{"formula": "CsTlSnCl6 (cesium thallium tin chloride)", "sg": "F-43m", "xc": "r²SCAN+rVV10", "effective mass of electrons [m_0]": 0.51}
{"formula": "Si co-doped with B (10^20.12 cm⁻³) and Sn (10^19.1 cm⁻³) and grown at 800 °C", "xc": "VASP (PBEsol)", "log10 of the p-type carrier density in 1/cm³": 20.12, "log₁₀(solubility/cm⁻³)": 19.46, "dopant supersaturation [eV]": 0.203}
{"formula": "intermetallic VNiPt7", "sg": "P312", "xc": "r2SCAN meta-GGA", "ΔE_f [eV per atom]": -0.27}
{"formula": "PrNiAs2 (praseodymium nickel arsenide)", "sg": "I-4m2", "xc": "r2SCAN meta-GGA", "ΔE_f [eV per atom]": -1.00}
{"formula": "Ba2CuFeO5 (barium copper iron oxide)", "sg": "Pmc21", "xc": "r²SCAN+U", "remark": "the magnetic order is undecided", "max. atomic moment [Bohr magnetons]": 3.45, "μ_0M [T]": 0.39, "Fermi-level spin polarization magnitude [%]": 37, "energy gain of the FM state over the most stable alternative spin configuration [meV per magnetic atom]": 2}
{"formula": "Li2SiTe3", "sg": "Cmc21", "xc": "r²SCAN+rVV10", "net magnetic moment μ [μB per atom]": 0.00}
{"formula": "Li2PbF6", "sg": "P-31m", "case": "(10-10) surface", "xc": "DD-RSH-CAM, with the vacuum from r²SCAN+rVV10", "DD-RSH-CAM ionization potential [eV]": 12.93, "electron affinity χ calculated with DD-RSH-CAM [eV]": 4.19}
{"formula": "Nb5Ge3", "sg": "P63/mcm", "xc": "r2SCAN meta-GGA", "cell volume per atom [Å³ per atom]": 16.9}
{"formula": "Ni3Pd2Sb6 (nickel palladium antimonide)", "sg": "P-3m1", "xc": "r2SCAN meta-GGA", "ΔE_f [eV per atom]": -0.28}
{"formula": "HgAg2OBr2", "sg": "Cmc21", "xc": "r²SCAN+rVV10", "cell volume per atom [Å³ per atom]": 23.6}
{"formula": "AlGaPSe", "sg": "R3m", "xc": "optB86b-vdW", "density [g cm⁻³]": 3.77}
{"formula": "450 °C-annealed ZnTe with a MgTe content of 3% and phosphorus doping of 10^18 cm⁻³ (growth conditions: 500 °C, anion share 0.25, 10^−1 bar hydrogen)", "xc": "VASP (PBEsol)", "log10 of the p-type carrier density in 1/cm³": 17.85, "dopant supersaturation [eV]": -0.444}